When a surface Si vacancy on Si-terminated WSi$_2$(101) (C11b phase) (without reconstruction, thermodynamically most stable termination) is calculated with r²SCAN + transition-state theory with r²SCAN vibrations (remark: this method missed its lab check on pure metals' adatoms; this ideal face wouldn't be stable in equilibrium; may not be converged with the cell's size), the base-10 logarithm of the surface mass-transport coefficient δD in cm³ s⁻¹ in the [010] direction at 100 °C, stoichiometric material is -52.7, the base-10 logarithm of the surface mass-transport coefficient δD in cm³ s⁻¹ in the [010] direction at 300 °C, stoichiometric material is -37.3 and the base-10 logarithm of the surface mass-transport coefficient δD in cm³ s⁻¹ in the [010] direction at 400 °C, stoichiometric material is -33.1.

When a C atom (in C6H19N3OTa; bonded to 3 H and N; one of 6 alike) of the adsorbed product of the step O-Ta(NMe2)4* + H2O → O-Ta(NMe2)3(OH)* + HNMe2 (earlier: Ta(NMe2)5 binds at O-H and loses NMe2 as HNMe2) on hydroxylated monoclinic HfO2(-111), with 2.3 terminal OH and 2.3 bridging OH per nm² (coverage 0.76 per nm²) is calculated with PBEsol ΔSCF on r²SCAN+rVV10 geometries (remark: its lab check passed, but had no case like this; the product may have lower forms), the E$_B$(C 1s) (adsorbate-free surface E$_{vac}$ = 0, calibrated to one experimental line) is 290.44 eV.

We ran r²SCAN+rVV10 on the reaction CCTBA → CO* + C11H10Co2O5* (dissociative adsorption) on bare Cu(111) (0.88 nm² cell) and found that its Bader charge on the reacting Co atom in the transition state is 0.58 e and its Bader charge on the reacting C atom in the transition state is 0.67 e.

When a C atom (bonded to 2 H, N and C; one of 4 alike) of intact adsorbed Hf(NEtMe)4 on bare Mo(110) (coverage 0.65 per nm²) is calculated with RPBE ΔSCF on r²SCAN+rVV10 geometries (remark: not checked against measurements), the core-level C 1s binding-energy shift (relative to C bonded to 2 H, N and C in gaseous Hf(NEtMe)4, after adding the adsorbate-free surface's work function) is -0.72 eV.

We ran r²SCAN on HSE06 geometries on Be on In's site in bixbyite In2O3 (Ia-3) (charge +1, spin 1, on the In site with 6 O at a mean 2.19 Å, about C1 symmetry, nucleus: In with 6 O at 2.14 to 2.32 Å, 2.14 Å from the atom with the most spin) (remark: a lower, rearranged state exists) and found that its net spin within the atom's Voronoi cell is -0.010 electrons.

We ran B3LYP-D4/C-PCM on the first transition state in the aqueous cleavage of the Si-H bond of SiH(GeH3)2-H (a cluster model of SiGe) by water (helped by NH3) (3 further explicit waters, etchant at 1 mol/L, associative path; at this point: Si-O forms and H transfer) and found that its interatomic distance r(Si-H) for the bond to the departing group is 1.487 Å, its imag. freq. (abs. value) is 126 1/cm, its internuclear distance of the nascent Si–O bond is 2.251 Å and its forming bond–leaving group bond angle is 81 degrees.

When the product complex of the gas-phase abstraction Ta(CH3O)5 + NH2 → Ta(CH3O)4(HCHO) + NH3 (doublet) is calculated with PW6B95-D3(BJ)//ωB97X-D3(BJ) (remark: not checked against measurements), the ΔH_298 with respect to the isolated reactants is -128.1 kJ mol⁻¹.

We ran ωB97M-V//r²SCAN+rVV10 on the reaction H2(g) + Cl* → H* + HCl(g) (exchange with a surface group; the molecule's H atom bonds to the surface group's Cl atom, and the rest of the molecule stays on the surface) at a surface Al atom on AlSb (110) surface, otherwise clean (adjacent Sb-H group, surface supercell of 1.61 nm²) (remark: not checked against measurements) and found that its ΔE$_{rxn}$ from the separated reactants to the separated products is 1.54 eV.

We ran hybrid DFT (HSE06) on a complex of Zr-site La and O-site C (LaZr–CO) in monoclinic zirconia (charge 0, spin 1/2, on the O site with 4 Zr at a mean 2.21 Å, about C1 symmetry, nucleus: O with 1 C at 1.39 Å and 3 Zr at 2.23 to 2.45 Å, 1.39 Å from the atom with the most spin) and found that its integrated p spin density inside the atomic PAW sphere is 0.154 electrons.

We ran transition-state theory on HSE06//r²SCAN+rVV10 on a single Au adatom on monolayer WS2 under 1.5% of biaxial tension (remark: the same calculation in r2SCAN+rVV10 missed its lab check on barriers; the prefactor is assumed, and may be tenfold off) and found that its single-path hopping rate in the most favourable direction at 25 °C is 2e+11 s⁻¹.

We ran r²SCAN with semicore states on a Zn atom (bonded to 4 O at 1.93 to 2.04 Å) in amorphous indium-zinc oxide (2:1 In:Zn) (defect-free, melt-quenched sample 8) (remark: such values missed their lab check; a learned potential made the glass) and found that its ⁶⁷Zn quadrupole coupling constant (C_Q) is 34.6 MHz.

We ran r²SCAN+rVV10 on a C atom (bonded to H and 2 C; one of 2 alike) of intact adsorbed (1,3-cyclohexadiene)(methylcyclopentadienyl)iridium on 0.25 ML O(fcc)/Ir(111)-(2×2) (adsorbed at a surface density of 0.98 × 10¹⁴ per cm²) (remark: partly dissociated, with a bond stretched by over 18%; a bond of the surface opens) and found that its carbon–hydrogen bond length is 1.08 Å, its shortest C–C bond length is 1.36 Å, its upper end of the C–C bond-length range is 1.46 Å and its height above the topmost non-hydrogen atom of the adsorbate-free surface is 1.6 Å.